Simulation summary

Formula; Space group; System; Functional; Remark; Result
Sc₂InAlN₄; R-3m, No. 166; +1.5% (0001) biaxial strain, out-of-plane dimension fixed; PBEsol; -; "strain energy E_s 7.633 meV/atom; avg. in-plane stress (+ = tension) 7.580 GPa"
InGaZnO₄; R3m, No. 160; applied [0001]–[11-20] shear of +1.5%; r2SCAN; -; "strain energy E_s 0.511 meV/atom; τ_shear 0.952 GPa"
ScInGa₂N₄; R-3m, No. 166; +2.4% (0001) biaxial strain, out-of-plane dimension fixed; PET-OMAD-S (machine-learned potential); -; "strain energy E_s 18.45 meV/atom; avg. in-plane stress (+ = tension) 10.91 GPa"
Ti₂Sn₃S₇Se₃; P3m1, No. 156; -1.5% strain applied along the [11-20] axis; rVV10; doubtful: the cells may differ in a second way, such as a distortion that only some of them made, so their differences needn't come from the stated change; strain energy E_s 1.623 meV/atom
HfTe; I4₁md, No. 109; applied [110]–[001] shear of +6.75%; PBEsol; -; "strain energy E_s 17.21 meV/atom; τ_shear 3.679 GPa"
In₂Al₂P₃As; R3m, No. 160; +1% strain applied along the [0001] axis; r2SCAN; -; "strain energy E_s 0.967 meV/atom; uniaxial stress (+ tensile, − compressive) 1.311 GPa"
BaSe₂S; P-42₁m, No. 113; -1% strain applied along the [100] axis; mBEEF; -; "strain energy E_s 0.193 meV/atom; uniaxial stress (+ tensile, − compressive) -0.262 GPa"
hexagonal GaS; -; -0.75% strain applied along the [0001] axis; r²SCAN+D3(BJ); -; "strain energy E_s 0.225 meV/atom; uniaxial stress (+ tensile, − compressive) -0.226 GPa"
Mg₂AlGa₃O₈; R-3m, No. 166; applied [11-20]–[1-100] shear of +3%; PBEsol; -; "strain energy E_s 2.690 meV/atom; τ_shear 2.813 GPa"
InB₄NAs₄; R3m, No. 160; (10-10)-plane biaxial strain: -1.2%; MACE-MPA-0 (machine-learned potential); -; "strain energy E_s 2.930 meV/atom; avg. in-plane stress (+ = tension) -2.736 GPa"
In₂GaN₃; P-3m1, No. 164; (0001)-plane biaxial strain: -2%; GFN1-xTB (tight binding); -; "strain energy E_s 6.862 meV/atom; avg. in-plane stress (+ = tension) -4.448 GPa"
SiC; Cmmm; +1.6% biaxial strain in the (001) plane, other dimensions held; r²SCAN+D3(BJ); -; "strain energy E_s 6.771 meV/atom; avg. in-plane stress (+ = tension) 4.657 GPa"
c-Hf₃N₄; -; -3% strain applied along the [110] axis; PET-MAD-S 1.6 (machine-learned potential); -; "strain energy E_s 8.667 meV/atom; uniaxial stress (+ tensile, − compressive) -8.893 GPa"
MgCd3Hg2Te6; P3m1; +3.6% uniaxial strain along [1-100], other dimensions held; MACE-MPA-0 (machine-learned potential); -; "strain energy E_s 7.716 meV/atom; uniaxial stress (+ tensile, − compressive) 1.882 GPa"
wurtzite BP; P6₃mc, No. 186; +2.25% (11-20) biaxial strain, out-of-plane dimension fixed; LDA; -; "strain energy E_s 16.23 meV/atom; avg. in-plane stress (+ = tension) 9.844 GPa"
Hf₈Rh₂AgAu; I4/mmm, No. 139; (110)-plane biaxial strain: -3%; PET-MAD-S 1.6 (machine-learned potential); -; "strain energy E_s 15.51 meV/atom; avg. in-plane stress (+ = tension) -4.295 GPa"
Na₃HF₂; Immm, No. 71; +1.6% uniaxial deformation along [001], cell otherwise fixed; PBEsol; -; "strain energy E_s 0.720 meV/atom; uniaxial stress (+ tensile, − compressive) 1.110 GPa"
chalcopyrite AgTlSe₂; -; -2.25% (100) biaxial strain, out-of-plane dimension fixed; PBEsol; -; "strain energy E_s 9.902 meV/atom; avg. in-plane stress (+ = tension) -2.614 GPa"
BaAg₂TiF₈; P2/m, No. 10; +1.5% (100) biaxial strain, out-of-plane dimension fixed; PBEsol+U; -; "strain energy E_s 2.641 meV/atom; avg. in-plane stress (+ = tension) 1.755 GPa"
LiZrPtGa; F-43m, No. 216; +4.5% (001) biaxial strain, out-of-plane dimension fixed; LAK; -; "strain energy E_s 50.66 meV/atom; avg. in-plane stress (+ = tension) 10.14 GPa"
CaBi; P6₃/mmc, No. 194; (0001)-plane biaxial strain: -0.8%; LDA; doubtful; strain energy E_s 1.438 meV/atom
Ga3AlP2As2; Fmm2; +3.6% shear strain between [010] and [001]; PET-OMAD-S (machine-learned potential); -; "strain energy E_s 4.656 meV/atom; τ_shear 1.918 GPa"
Al2TeSe4; I4/m; +1% biaxial strain in the (001) plane; LDA; -; "strain energy E_s 0.608 meV/atom; avg. in-plane stress (+ = tension) 0.503 GPa"
B1 MgO; -; +2.25% strain applied along the [111] axis; rigid-ion Morse (force field); -; "strain energy E_s 3.945 meV/atom; uniaxial stress (+ tensile, − compressive) 5.965 GPa"